Simulation summary

HfSn2Se6 (C2/m)
functional: PBE+D3(BJ)
lattice constant a: 13.98 Å
lattice constant b: 3.797 Å
lattice constant c: 8.848 Å